r2SCAN predicts that Ti8N11 [C2/m] has an atomic volume of 10.9 Å³/atom.
r2SCAN predicts that La₃O₄Cl [I-4m2] (ISPIN = 1) has an atomic volume of 21.1 Å³/atom.
r2SCAN gives mercury titanium oxide (Hg₂Ti₃O₈) [C2/c] an atomic volume of 12.7 Å³/atom.
r2SCAN predicts that BaZrTi₅O₃N₅ [I4/mmm] has an atomic volume of 11.6 Å³/atom.